DFT results

1T-TiS2 (P-3m1), Pb_{Ti} center, 1/9 substitution by HSE06 hybrid DFT => theoretical energy gap between occupied and unoccupied states 0.199 eV